DFT results

| Compound | System | Theory | Remark | E_a,fwd [eV] | Barrier height for the reverse reaction [eV] | Reaction energy, ΔE [eV] |
|---|---|---|---|---|---|---|
| silicon dangling bond with two Si neighbors and one O neighbor, near the interface between Si(001) and SiO2 | 1.2 Å into the Si from interface 1, total charge 0, reaction: Si-F + H2O → Si-OH + HF | r²SCAN+rVV10 | one path at one site in one model; not checked against measurements | 1.51 | 1.10 | 0.41 |